First-principles data

According to HISS+SOC, GaAlMg3Se6 (R3m) (uniaxially strained by +3% along [1-100], zero transverse strain) has a theoretical minimum direct band gap of 0.590 eV.